{"formula": "SnSrP", "sg": "P4/nmm, tetragonal", "xc": "PBEsol", "heat of formation [eV per atom]": -0.77}
{"formula": "MgScGaO4", "sg": "R3m", "xc": "PBE", "heat of formation [eV per atom]": -2.69}
{"formula": "ordered In0.25Ga0.75Sb0.5As0.5", "sg": "Amm2, orthorhombic", "xc": "PBE", "heat of formation [eV per atom]": -0.20}
{"formula": "ordered Sn0.25Ge0.75O2", "sg": "Pmmm, orthorhombic", "xc": "MACE-MPA-0 (machine-learned potential)", "heat of formation [eV per atom]": -1.74}
{"formula": "3R-CaSi2", "sg": "R-3m", "xc": "r2SCAN", "remark": "doubtful: it includes the strain energy of another functional's geometry", "heat of formation [eV per atom]": -0.42, "measured": "CaSi2 (C12, R-3m): formation enthalpy -151 kJ/mol (298 K)"}
{"formula": "Ag2MgGeTe4", "sg": "Ama2", "xc": "PET-MAD-S 1.6+D3(BJ) (machine-learned potential)", "heat of formation [eV per atom]": -0.31}
{"formula": "AlB2-type ZrB2", "sg": "P6/mmm", "xc": "r2SCAN", "heat of formation [eV per atom]": -1.07, "measured": "formation enthalpy -78 kcal/mol (hexagonal)"}
{"formula": "Sn8CuAu", "sg": "C222, orthorhombic", "xc": "PBE+rVV10L", "remark": "doubtful: it includes the strain energy of another functional's geometry", "heat of formation [eV per atom]": -0.08}
{"formula": "ZrLi2N2", "sg": "P-3m1, trigonal", "xc": "PBE", "remark": "doubtful: it includes the strain energy of another functional's geometry", "heat of formation [eV per atom]": -1.17}
{"formula": "Al4La", "sg": "I4/mmm, tetragonal", "xc": "PBEsol", "remark": "doubtful: it includes the strain energy of another functional's geometry", "heat of formation [eV per atom]": -0.34, "measured": "Al4La (phase not stated): formation enthalpy -42.2 kcal/mol (298 K)"}
{"formula": "Cd4Se3S", "sg": "P-43m", "xc": "r2SCAN", "heat of formation [eV per atom]": -0.76}
{"formula": "Fe2P-type Pt2Ge", "sg": "P-62m, hexagonal", "xc": "PBEsol", "heat of formation [eV per atom]": -0.38}